{"compound": "Sr₀.₀₅₇Hg₀.₉₄₃Se", "space_group": "F-43m, #216", "system": "statistically disordered mixed crystal", "method": "r²SCAN+rVV10", "remark": "The cell didn't keep the structure that is given, since its atoms moved up to 1.9 Å from their sites, so its values are those of a distorted form", "mean lengths of the given structures bonds (Hg–Se) [Å]": 2.69, "mean lengths of the given structures bonds (Sr–Se) [Å]": 3.21}
{"compound": "SiAsTe₃", "space_group": "R-3, #148", "method": "r²SCAN+rVV10", "exfoliation energy [meV/Å²]": 18.1, "exfoliation energy [meV/atom]": 76, "layer ionisation energy [eV]": 5.19}
{"compound": "As₀.₂₅Ga₁.₇₅O₃", "space_group": "C2/m, #12", "system": "statistically disordered mixed crystal", "method": "DFT-r2SCAN", "mean nearest neighbour distances (Ga–O) [Å]": 1.95, "mean nearest neighbour distances (As–O) [Å]": 2.08}
{"compound": "BaNi₂P₄", "space_group": "I4/mmm, #139", "system": "neutral vacant P site (VP), P-rich", "method": "DFT-r2SCAN", "unrelaxed formation energy [eV]": 2.46, "change of net moment [μB]": 0.0}
{"compound": "K₆CoS₄", "space_group": "P6₃mc, #186", "system": "(11-20) facet, terminated by K over KS, from the bulk band edges", "method": "r²SCAN+rVV10", "ionization potential [eV]": 2.15}
{"compound": "RhSF", "space_group": "P3m1, #156", "system": "Rh self-interstitial (Rhᵢ)", "method": "r²SCAN+rVV10 with HSE06 band edges", "transition level above valence band (+3/+2) [eV]": 0.30, "transition level below conduction band (+3/+2) [eV]": 1.75, "transition level above valence band (+2/+1) [eV]": 0.88, "transition level below conduction band (+2/+1) [eV]": 1.17, "transition level above valence band (+1/0) [eV]": 1.29, "transition level below conduction band (+1/0) [eV]": 0.76}
{"compound": "Zr₄ON", "space_group": "I4₁md, #109", "system": "(110) facet, terminated by 2 Zr over ON", "method": "DFT-r2SCAN", "surface energy [J/m2]": 2.47}
{"compound": "diamond cubic Si", "space_group": "Fd-3m, #227", "system": "Ga on a lattice site adjacent to Ni in an interstitial position (Ga_Si–Niᵢ)", "method": "DFT-HSE06", "binding energy (positive if they attract) (Fermi level at the valence band's top) [eV]": 0.68, "binding energy (positive if they attract) (Fermi level at mid-gap) [eV]": 0.11, "binding energy (positive if they attract) (Fermi level at the conduction band's bottom) [eV]": 0.05, "binding energy (positive if they attract) (between neutral defects) [eV]": 0.68}
{"compound": "Sc₃RuC₄", "space_group": "Immm, #71", "system": "neutral vacant Sc site (VSc), site 2a at 0 0 0, Sc-rich", "method": "DFT-r2SCAN", "formation energy [eV]": 4.24}
{"compound": "Cu₂CdSi₀.₇₅Ge₀.₂₅S₄", "space_group": "Pmn2₁, #31", "system": "statistically disordered mixed crystal", "method": "DFT-r2SCAN", "mean nearest neighbour distances (Si–S) [Å]": 2.15, "mean nearest neighbour distances (Ge–S) [Å]": 2.24}
{"compound": "YCuS₂", "space_group": "P2₁2₁2₁, #19", "system": "(001) facet, terminated by S over YCu", "method": "DFT-r2SCAN", "surface energy [J/m2]": 0.60}
{"compound": "Cu2Cd0.75Zn0.25GeSe4", "space_group": "I-42m", "system": "random alloy", "method": "DFT-r2SCAN", "formation energy [eV/atom]": -0.42}